rev-vdW-DF2 predicts that the band of the skeletal bend at N bonded to two C and Hf (mixed with the Hf-N stretch of N bonded to two C and Hf; the higher in wavenumber of 2 such; one mode per cell) at the reacting site after the step O-H* + Hf(NEtMe)4 → O-Hf(NEtMe)3* + HNEtMe on OH-terminated α-cristobalite SiO₂(101) with 4.9 single Si-OH groups per nm² (cell area 1.6 nm²) (remark: such values missed their lab check in r2SCAN+rVV10; the product may have lower forms) has a harmonic wavenumber of 536 1/cm.

GGA-PBEsol predicts that the band of the bend of OH bonded to two Hf (the highest in wavenumber of 5 such; one mode per cell) at the reacting site after the step O-H* + HfI4 → O-HfI3* + HI on hydroxylated (1̄11) surface of monoclinic HfO₂ with 2.3 terminal OH/nm² and 2.3 bridging OH/nm² (cell area 1.3 nm²) (remark: such values missed their lab check in r2SCAN+rVV10; the product may have lower forms) has a harmonic wavenumber of 1156 1/cm.

rev-vdW-DF2 predicts that the band of the Si-Cl stretch of Cl bonded to Si (one mode per cell) at the reacting site before the step H(g) + Cl* → HCl(g) (at a surface Si atom) on Cl-capped (001) face of silicon with 2×1 periodicity (cell area 2.4 nm²) has a harmonic wavenumber of 528 1/cm.

rev-vdW-DF2 gives the band of the N-H stretch of weakly hydrogen-bonded NH bonded to three Al (one mode per cell) at the reacting site before the step N-H* + Hf(NEtMe)4 → N-Hf(NEtMe)3* + HNEtMe on (NH₂ + H)/AlN(101̄0) at full coverage (one NH₂ atop each surface Al, one H atop each surface N) (cell area 0.9 nm²) a harmonic wavenumber of 3172 1/cm.